Simulation summary

| formula | symmetry | system | theory | E_f [eV] |
|---|---|---|---|---|
| TaMoN2 | P6_3/mmc | neutral vacant N site (Va(N)), 32-site supercell, all Δμ = 0 relative to the elemental phases | PET-OMat-S (machine-learned potential) | 3.07 |